Calculated properties

MnRh2Zr (P4/mmm), (001) slab, a half-occupied layer of ZrMn termination above 2 Rh by DFT (r2SCAN) → half the trace of the surface stress tensor (tensile positive) 1.2 N/m
marcasite-type RuP2 (Pnnm), (101) surface, ending in P over Ru by DFT (r2SCAN) → half the trace of the surface stress tensor (tensile positive) 0.6 N/m
lanarkite (dilead oxide sulfate), (110) slab, Pb termination above O by DFT (r2SCAN) → half the trace of the surface stress tensor (tensile positive) 0.0 N/m
C2Hf3N2Nb (R-3m), (10-11) slab, a half-occupied layer of Nb termination above N by DFT (r2SCAN) → half the trace of the surface stress tensor (tensile positive) -0.8 N/m
Sn4SrTe5 (Immm), (103) slab, a half-occupied layer of SrTe termination above SnTe by r2SCAN+rVV10 → half the trace of the surface stress tensor (tensile positive) -0.1 N/m
IrNi (I4_1/amd), (101) slab, Ni termination above Ir by DFT (r2SCAN) → half the trace of the surface stress tensor (tensile positive) 1.9 N/m
IrSm3 (Pnma), (100) slab, 2 Sm termination above Ir by DFT (r2SCAN) → half the trace of the surface stress tensor (tensile positive) 1.5 N/m
pentlandite-type Co8RhS8, (110) slab, a half-occupied layer of Co4S4 termination above Co4RhS4 by DFT (r2SCAN) → half the trace of the surface stress tensor (tensile positive) -0.6 N/m
P2S7U (Fddd), (111) slab, a half-occupied layer of S termination above a half-occupied layer of S and S by r2SCAN+rVV10 → half the trace of the surface stress tensor (tensile positive) 0.0 N/m
magnetite (triiron tetraoxide) (Fd-3m), (110) slab, a half-occupied layer of FeO2 termination above Fe2O2 by DFT (r2SCAN) → half the trace of the surface stress tensor (tensile positive) -0.6 N/m
orthorhombic Pt3Si, (010) slab, Pt termination above PtSi by DFT (r2SCAN) → half the trace of the surface stress tensor (tensile positive) 1.6 N/m
Rh3P2 (P-4m2), (100) surface, ending in half a plane of RhP over Rh2P by DFT (r2SCAN) → half the trace of the surface stress tensor (tensile positive) 0.6 N/m
Bi2Ni (C2/m), (001) slab, Bi termination above Bi and Ni by DFT (r2SCAN) → half the trace of the surface stress tensor (tensile positive) 0.3 N/m
α-elemental gallium, (001) slab, Ga termination above Ga by DFT (r2SCAN) → half the trace of the surface stress tensor (tensile positive) 0.5 N/m
SrAg2Al5 (Immm), (100) surface, ending in SrAg2Al5 over SrAg2Al5 by DFT (r2SCAN) → half the trace of the surface stress tensor (tensile positive) 1.7 N/m
AgTeTl (Pnma), (100) slab, Tl termination above Ag by r2SCAN+rVV10 → half the trace of the surface stress tensor (tensile positive) 0.5 N/m
Ni6Si6Y (P-4b2), (001) slab, a half-occupied layer of Y termination above 2 Si by DFT (r2SCAN) → half the trace of the surface stress tensor (tensile positive) 2.8 N/m
Heusler InMgNi2, (111) slab, a half-occupied layer of Mg termination above Ni by DFT (r2SCAN) → half the trace of the surface stress tensor (tensile positive) 0.9 N/m
BaF7P (P-1), (001) slab, a half-occupied layer of F termination above F and F by DFT (r2SCAN) → half the trace of the surface stress tensor (tensile positive) 0.3 N/m
DyNaSe2 (R-3m), (10-11) slab, a half-occupied layer of Na termination above Se by r2SCAN+rVV10 (remark: 4f levels left out) → half the trace of the surface stress tensor (tensile positive) 0.2 N/m
orthorhombic thallium monoiodide, (111) slab, Tl termination above I by r2SCAN+rVV10 → half the trace of the surface stress tensor (tensile positive) 0.1 N/m
BiS2 (C2/m), (110) surface, ending in Bi over S by r2SCAN+rVV10 → half the trace of the surface stress tensor (tensile positive) 0.1 N/m
Ge3NZr5 (P6_3/mcm), (11-22) slab, Ge termination above 2 Zr by DFT (r2SCAN) → half the trace of the surface stress tensor (tensile positive) 1.6 N/m
Ge2Pd2Sm (I4/mmm), (103) slab, Pd termination above Ge by DFT (r2SCAN) → half the trace of the surface stress tensor (tensile positive) 1.3 N/m